DFT results

Ta2O5 (Cmmm), Au substituting for Ta, 1 in 8
functional: HSE
remark: doubtful: it includes the strain energy of another functional's geometry
substitution energy: 13.61 eV